Simulation summary

Cr3Sn (Pm-3n, cubic); BEEF-vdW; νH 0.299; aggregate compressional wave velocity VP 6.194 km/s; transverse acoustic velocity vT in polycrystalline form 3.317 km/s; Debye temperature (elastic) 459.9 K
CsZn4N2As (P4/mmm, tetragonal); MS0; V/N 17.6 Å³ per atom
HfAgF6 (I4/mmm); LDA; electronic DOS in a window of about ±0.4 eV centered on the Fermi energy 0.510 states/eV per atom
Mg6SnSiNF (F-43m), -2.4% uniaxial strain along [111]; r²SCAN; V/N 16.2 Å³ per atom
La6InGa2 (P-62m, hexagonal); r²SCAN; electronic DOS in a window of about ±0.2 eV centered on the Fermi energy 0.802 states/eV per atom
LaIrPb2 (Cmcm, orthorhombic); HSE06; electronic DOS in a window of about ±0.2 eV centered on the Fermi energy 0.392 states/eV per atom
ZrIrNiSn (R3m, rhombohedral), uniaxial strain ε = -1.2% along [11-20]; PET-MAD-S 1.6 (machine-learned potential); strain energy per atom -5.534 meV atom⁻¹; stress along the uniaxial loading direction (positive for tension) -0.134 GPa
Ga3O (P6322, hexagonal); r²SCAN; electronic DOS in a window of about ±0.2 eV centered on the Fermi energy 0.164 states/eV per atom
Cu2InSn (Pmc21, orthorhombic); LDA (remark: doubtful: it includes the strain energy of another functional's geometry); energy difference ΔE with respect to the Pmmn phase 2.60 meV atom⁻¹
MgBeSnPbP4 (Aem2, orthorhombic); evGW0@r2SCAN; calculated bandgap energy 0.80 eV
V2SSe3 (Pmm2, orthorhombic); vdW-DF-C09; net magnetic moment μ 0.27 μ_B/atom
ScNi4Zn (F-43m, cubic), (001)-plane biaxial strain: -0.75%; HSE06; V/N 12.5 Å³ per atom